First-principles data

Formula & Symmetry & System & Theory & Remark & Result \\
\hline
(0001) surface of AlN, three quarters of its topmost aluminum atoms capped by NH2 and the remainder by NH3, following adsorption of 4.0 HCl per square nanometer & - & 1.00 nm² supercell & r2SCAN+rVV10 & the polar slab has an unscreened field & mean atoms-in-molecules (AIM) charge by Bader partitioning for added H with N coordination number 1 0.44 e; ⟨d(H–N)⟩ for added H bonded to 1 N 1.033 angstrom \\
reaction Ru(EtCp)(dmpd)(g) + 15 O2(g) → Ru(s) + 14 CO2(g) + 8 H2(g) + 2 H2O(g) & - & dmpd: 2,4-dimethylpentadienyl & ωB97M-V with measured sublimation enthalpies & this method missed its lab check & ΔH_rxn(298 K) -62.07 eV \\
amorphous InGaZnO4 with a surface OH density of 6.9 nm⁻² & - & N atom (in C7H12NOZr; bonded to 2 C and Zr, and to Ga of the surface) of the adsorbed product of the step O-Zr(C5H5)(NMe2)2* + H2O → O-Zr(C5H5)(NMe2)(OH)* + HNMe2 (earlier: ZrCp(NMe2)3 binds at O-H and loses NMe2 as HNMe2), coverage 0.86 × 10¹⁴ cm⁻² & r2SCAN on r2SCAN+rVV10 geometries & one small patch, and a learned potential made the glass; the surface is metastable, as it has a lower form; the product may have lower forms & Bader charge on N in the ground state -1.27 e; QTAIM charge of N in the presence of the core hole, including the hole's charge -1.20 e; change in adsorbate Bader electron population from the ground state to the core-hole state (overestimates electron transfer) 0.27 \\
interstitial F atom beneath the PtSi(011) surface with Si termination & - & b<a<c axes, F at 1.3 atoms per nm², lowest-energy site in the 2.37–4.73 Å depth range & rev-vdW-DF2 & this method missed its lab check on pure metals & E_abs of F (gas ref. HF − 0.5 H2, exothermic negative) 2.12 eV; energy difference ΔE with respect to F at the surface adsorption site 3.92 eV \\
indium(III) phosphide & F-43m, #216 & P vacancy at the In core of the 60° perfect dislocation, Burgers vector 1/2⟨110⟩, line along ⟨110⟩, glide plane (111), core structure: glide set, with a 5/7 ring and a single period, one defect per 16.7 Å of line & dielectric-dependent r2SCAN hybrid on r2SCAN geometries & the same calculation in r2SCAN missed its lab check in Si; includes the potential of a charged line, which depends on the cell & binding energy to the dislocation in charge state +1 (positive = attractive) 1.02 eV \\
amorphous indium gallium zinc oxide (In:Ga:Zn = 2:3:1 in atomic ratio) with interstitial hydrogen & - & average over sites & r2SCAN + transition-state theory & a learned potential made the glass; not checked against measurements; in r2SCAN it would probably ionise first at some sites & log10 of the hop rate (s⁻¹) for the lowest-barrier H jump between metal atoms, charge state -1, 100 °C 1.3 \\
a-ZnSnO3 & - & reaction Zn-O + HCl → Zn-Cl + H-O of one molecule with one Zn-O bond, final state, representative 1.93 Å Zn–O bond, attacked Zn with 4 O neighbours, leaving O with 3 Zn + 1 Sn neighbours at 110°, 119°, 126° to the bond & r2SCAN+rVV10 & a learned potential made the glass; other bonds change too; the molecule falls apart with no barrier; the attacked bond doesn't fully break & Zn–O distance for the scissile bond (attacked to departing atom) 2.06 angstrom; internuclear distance r between the attacked zinc and the chlorine of the attacking molecule 2.26 angstrom; interatomic distance between the reacting molecule's Cl and the migrating H 3.89 angstrom; leaving O–transferred H separation 1.00 angstrom \\
O adsorbed on clean Nb(110), coverage 26.1 nm⁻² & - & reaction H2O(g) → O(surface) + H2(g), 0.92 nm² supercell & RPBE//r2SCAN+rVV10 & r2SCAN+rVV10 missed its lab check; a rebuilt layer, which a real surface needn't reach & coverage-averaged reaction energy, 0 → this coverage -1.42 eV \\
elemental silicon & - & substitutional W dopant (W_Si), net charge: -1, unpaired electrons: 1, free-carrier scattering omitted & r2SCAN + T-matrix and Boltzmann transport & this method missed its lab check on dopants that give free carriers; leaves out scattering by the defect's spin or reorientation; rough, as it's largely extrapolated to long waves; sensitive to a small gap between the defect's levels & κ_lat(300 K) at a defect concentration of 1×10²¹ cm⁻³ 15.7 W/m·K \\
the reaction Ti(N(CH3)2)2Cl2* + H* → Ti(N(CH3)2)2Cl* + HCl* on Si-terminated C49-TiSi2(021) (axes a < c < b) & - & - & r2SCAN+rVV10//rev-vdW-DF2 & this method puts whole depositions too far uphill & ΔrE for separately adsorbed species 1.40 eV \\
In monomer at an A step (square microfacet) on Hf(0001) & - & - & transition-state theory on PBEsol & the same calculation in r2SCAN+rVV10 missed its lab check on barriers & hopping rate per path for step descent at 25 °C 0.065 s⁻¹; hopping rate per path for step descent at 100 °C 33 s⁻¹; hopping rate per path for step descent at 250 °C 40000 s⁻¹; hopping rate per path for step descent at 400 °C 2e+06 s⁻¹ \\
zircon (ZrSiO4) & - & B-for-Si substitution (B_Si) & HSE06 & - & nearest-neighbour distance dNN of B (neighbour: O), charge +2 1.33 angstrom; off-center displacement of B (charge state +2) 0.52 angstrom; nearest-neighbour distance dNN of B (neighbour: O), charge +1 1.38 angstrom; off-center displacement of B (charge state +1) 0.38 angstrom; nearest-neighbour distance dNN of B (neighbour: O), charge -1 1.49 angstrom; off-center displacement of B (charge state -1) 0.01 angstrom \\
the gas-phase dissociative ionization e⁻ + CoCp(C2Me2)(CO) → CoCp(C2Me2)⁺ + CO + 2 e⁻ & - & C2Me2: 2-butyne & PBE0-D3(BJ)//ωB97X-D3(BJ) & not checked against measurements; the double hybrid and the other functionals disagree & 0 K thermochemical threshold energy 7.32 eV \\
two-layer slab of CdI2-type CaCl2 stacked parallel as AbC BcA & - & site order: bottom to top, uppercase = anion & rev-vdW-DF2 with spin-orbit coupling & not checked against measurements & valence band maximum with respect to the top-side vacuum level, at 0.19 of the Γ→K distance -8.160 eV; fraction of the VBM state localized on layer 1 from the bottom 50 %; fraction of the VBM state localized on layer 2 from the bottom 50 %; conduction band minimum at M relative to the top vacuum level -2.738 eV; fraction of the CBM state localized on layer 1 from the bottom 50 %; fraction of the CBM state localized on layer 2 from the bottom 50 % \\
Ta atom inserted into amorphous Si3N4 & - & total cell charge 0, mean over cells of the lowest-energy site & r2SCAN & a learned potential made the glass; the guest binds to a flaw of the glass in some cells; charge or spin leaves the guest in some cells & atoms-in-molecules (AIM) charge on Ta 1.86 e; N↑ − N↓ 1 μ_B \\
adsorbed NH3 on the rhodium (211) surface already bearing 1.7 methylcyclopentadienyl groups per square nanometer & - & supercell area of 1.78 nm² & rev-vdW-DF2 & the layer has a lower arrangement that the search missed & net Bader charge of the adsorbate 0.15 e; adsorption-induced work function shift Δφ -0.37 eV; maximum harmonic vibrational wavenumber of the adsorbate 3441 cm⁻¹ \\
amorphous In-Ga oxide (In:Ga = 1:1) & - & O atom (bonded to 3 In at 2.05 to 2.08 Å), defect-free, quenched sample 5 & r2SCAN & such values missed their lab check; a learned potential made the glass & C_Q (e²qQ/h) of ¹⁷O 5.68 MHz; quadrupole asymmetry parameter η 0.52 \\
In-Zn-O in the amorphous phase (In:Zn at. ratio 2:1) & - & O atom (neighbours Zn at 1.90 Å (which has 4 O), In at 2.10 Å (5 O), In at 2.15 Å (6 O)), pristine, quenched model 2, 1 eV broadening, energies calibrated against the measured ZnO peak & LAK with a full core hole on r2SCAN geometries & such values missed their lab check; a learned potential made the glass & onset energy of the oxygen K-edge NEXAFS spectrum at the 0.25 Mb level 531.33 eV; intensity-weighted mean energy of the O K-edge absorption (528–548 eV) 537.91 eV; photon energy of the 1st of 2 absorption maxima at the oxygen K edge 534.0 eV; O K-edge XAS peak position (peak 2 of 2) 537.7 eV \\
ZnO (wurtzite), Co content 8.33% of cation sites & - & σ = 0, Zn44Co4O48 SQS (one configuration), lowest path found for P reversal of 48 f.u., no constraint on the path & r2SCAN+rVV10 & not checked against measurements; a structure has almost no gap, so the k-mesh may be too coarse & energy barrier to polarisation reversal, ΔEb 66.3 meV per formula unit \\
Ge(111), with one H on each top Ge atom & - & ordered monolayer of the alkene C12H7F17 (Ge-H* + R-CH=CH2 → Ge-CH2CH2R*, R = 1H,1H,2H,2H-perfluorodecyl), 3.61 molecules per nm², 2 per cell & r2SCAN+rVV10 on rev-vdW-DF2 geometries & not checked against measurements & reaction energy per molecule relative to the uncoated surface and gas-phase molecules (negative = favorable) -2.23 eV \\
gas-phase dissociation PtHMe(cod)⁺ → PtH(cod)⁺ + CH3 & - & cod: 1,5-cyclooctadiene & ωB97M-V//ωB97X-D3(BJ) & not checked against measurements & dissociation energy at 0 K 1.40 eV \\
diffusion of the substitutional In–Ni-vacancy pair along the Σ3 (112)[1-10] STGB of CsCl-type NiAl & - & - & r2SCAN & not checked against measurements; a path might leave an antisite behind; a lower path may exist & Em along [1-10] 2.62 eV; Em along [11-1] 3.37 eV; minimum migration barrier over directions, relative to the bulk value -0.12 eV; migration barrier in the easiest direction minus the bulk's, plus the segregation energy -1.26 eV \\
VN(001)/P4mm-PbTiO3(001)/VN(001) capacitor under short-circuit boundary conditions & - & 16 cation planes thick, ending in TiO2 below and PbO above, rock-salt VN strained to fit the film, abrupt single-domain model, polarized toward the top interface & RPBE on r2SCAN+rVV10 geometries & not checked against measurements; the electrode is strained by up to 5.3%; sensitive to spin; carriers spilled into the film in r2SCAN+rVV10, so barriers and fields reflect a pinned band edge, not the interface & electric field across the film thickness (negative when opposing the polarisation) -0.5 MV/cm \\
gas-phase electron-attachment dissociation of SiCl3[N(SiMe3)2] into SiCl3⁻ + •N(SiMe3)2 & - & hmds: bis(trimethylsilyl)amido & ωB97M-V//ωB97X-D3(BJ) & not checked against measurements & 0 K thermochemical threshold energy 1.89 eV \\
Mo-doped ZnO (P63mc, 1.39% of Zn sites substituted, 5.9×10²⁰ cm⁻³) & - & neutral dopants in a periodic supercell, lattice constants fixed at the undoped r2SCAN values, 3m site symmetry, without SOC & LAK on r2SCAN geometries & the same calculation in HSE06 missed its lab check & calculated Δ(EC − EV) on doping for the host-like band edges -0.008 eV \\
Ga-Zn-O in the amorphous phase (Ga:Zn at. ratio 2:1) & - & O atom (of a hydroxyl; neighbours Zn at 1.98 Å (which has 4 O), Ga at 2.03 Å (5 O); H at 0.968 Å; 0.97 Å from the defect) at interstitial H (charge +1; as a hydroxyl; nearest metals Zn at 2.3 Å, Ga at 2.4 Å, Zn at 2.8 Å, Ga at 3.0 Å and Ga at 3.1 Å), broadened by 1 eV, energy scale aligned to the experimental peak of ZnO & LAK with a full core hole on r2SCAN geometries & not checked against measurements; a learned potential made the glass & O K-edge XANES peak height (absolute cross section, peak 1 of 3) 1.74 Mb; σ_peak (O K-edge, 2nd of 3 peaks) 0.97 Mb; oxygen K-edge X-ray absorption cross section at peak 3 of 3 0.59 Mb \\
interstitial O near the interfaces of the HfO2/SiO2/Si(001) structure & - & 0.1 Å into the amorphous SiO2 from interface 2, the first interface of SiO2 with HfO2, bonded to 1 Hf + 1 O + 1 Si at charge 0, bonded to 1 Hf + 1 Si at charge -2 & HSE06 & one site in one model; one charge is only metastable; its depth differs with its charge; this method missed its lab check & ε(0/-1) − E_VBM, Si -0.43 eV; EC − Et (0/-1, Si) 1.56 eV; 0/-1 trap level above the valence band edge of amorphous SiO2 3.08 eV; trap level (0/-1) below EC of a-SiO2 4.39 eV; 0/-1 trap level above the valence band edge of amorphous HfO2 2.77 eV; trap level (0/-1) below EC of a-HfO2 2.79 eV \\
fluorine occupying one sulfur site in a single layer of 2H-MoS2 in vacuum with both in-plane lattice constants expanded by 4% & - & - & r2SCAN+rVV10 & - & preferred charge state when the Fermi level lies at the middle of the band gap 0.00 e \\
In-Zn-O in the amorphous phase (In:Zn at. ratio 1:3) & - & O atom (bonded to 1 In and 3 Zn; 3.87 Å from the defect) at interstitial H (charge -1; as H on metal; nearest metals Zn at 1.6 Å, Zn at 1.7 Å, Zn at 2.7 Å, In at 2.9 Å and Zn at 3.2 Å) & r2SCAN & such values missed their lab check; a learned potential made the glass; usually not the lowest form at this charge; includes a lasting rearrangement of the glass & C_Q (e²qQ/h) of ¹⁷O 2.91 MHz; quadrupole asymmetry parameter η 0.05 \\
molybdenum monophosphide & P-6m2, #187 & Sc diffusion by exchange with a vacancy, substitutional on the Mo site, paired with V_Mo & r2SCAN & a structure wasn't relaxed in its final electronic state & net Bader charge of the Sc atom in the transition state 1.52 e; transition-state scandium magnetic moment 0.02 μ_B; relaxation volume ΔV_rel at the transition state 10.8 Å³; minimum Sc-P distance at the transition state 2.53 angstrom; minimum Sc-Mo distance at the transition state 3.17 angstrom \\
gaseous Mn(CF3)(CO)4⁻ & - & doublet, anion of: tetracarbonyl(trifluoromethyl)manganese & ωB97X-D3(BJ) & - & shortest center-to-ligand Mn-C distance 1.798 angstrom; longest center-to-ligand Mn–C distance 2.059 angstrom; C-Mn-C bond angle (min.) 88 °; largest ∠C–Mn–C 169 ° \\
B/P co-doped amorphous silica (3 B and 2 P per 14 Si, Si28B6P4O75 supercell) & - & reaction Si-O + HCl → Si-Cl + H-O of one molecule with one Si-O bond, site selected as typical, Si–O distance 1.61 Å, first shell of 4 O for the attacked Si and 2 Si for the leaving O, Si–O–Si = 150° & r2SCAN on r2SCAN+rVV10 geometries & not checked against measurements; the glass is a bond-switching model & energy of the molecular precursor state relative to the gas-phase molecule plus the empty glass -0.12 eV \\